* La(111) on a Ti2N(101) (anti-rutile structure) substrate: r2SCAN+rVV10 reversible work per unit area to separate the interface into two free surfaces 2.49 J m-2, work of adhesion (capped at twice the metal surface energy) 1.70 J m-2, angle of contact 0 °, vertical distance across the interface 2.10 Å
* Fe(110) on a ZnAl2O4(001) (spinel structure) substrate: r2SCAN+rVV10 with HSE06 band edges Schottky barrier height for electrons 2.39 eV
* Zn0.3125Cd0.6875Te/InSb on InSb(110): HSE06+SOC hole barrier from Zn0.3125Cd0.6875Te into InSb -0.669 eV, calculated energy gap of Zn0.3125Cd0.6875Te 1.22 eV, calculated energy gap of InSb 0.0771 eV
* BeSe(111)B on cubic ZrO2(111), fit 4: r2SCAN+rVV10 work per unit area to separate the interface into two free surfaces 1.37 J m-2, shortest nearest-neighbor distance across the interface 1.48 Å, interfacial dipole 0.841 eV
* Ru(0001) on PaN(111): r2SCAN+rVV10 work per unit area to separate the interface into two free surfaces 5.10 J m-2, shortest nearest-neighbor distance across the interface 2.51 Å, work function of Ru minus that of PaN 1.96 eV
* trigonal La2O3(0001) on GaAs(111)A, fit 2: r2SCAN+rVV10 work per unit area to separate the interface into two free surfaces 1.35 J m-2, shortest nearest-neighbor distance across the interface 1.99 Å, interfacial dipole -1.57 eV
* Fm-3m Al(110) on P-1 Te3SeO8(001): r2SCAN+rVV10 with HSE06 band edges (remark: this method failed a lab check: a barrier's change between two metals on one substrate) Schottky barrier height for electrons 0.712 eV, Schottky barrier height for holes 3.20 eV
* I4/mmm In(110) on Pnma HfSi(210), fit 3: r2SCAN+rVV10 work per unit area to separate the interface into two free surfaces 1.47 J m-2, shortest nearest-neighbor distance across the interface 2.72 Å, work function of In minus that of HfSi -0.113 eV
* RbNdS2(0001) on hexagonal CdSe(10-10): r2SCAN+rVV10 with HSE06 band edges (remark: 4f levels left out) hole barrier from RbNdS2 into CdSe 1.56 eV, electron barrier from CdSe into RbNdS2 3.18 eV
* CaO(100) on BeTe(110): r2SCAN+rVV10 work per unit area to separate the interface into two free surfaces 0.553 J m-2, shortest nearest-neighbor distance across the interface 1.51 Å, interfacial dipole -2.07 eV
* P6222 TaGe2(10-10) on I-42d CdSnAs2(110): r2SCAN+rVV10 (remark: this method failed a lab check: work of separation) work per unit area to separate the interface into two free surfaces 1.65 J m-2
* CaTe(100) on Si(111): r2SCAN+rVV10 with HSE06 band edges hole barrier from CaTe into Si -1.10 eV, electron barrier from Si into CaTe -0.189 eV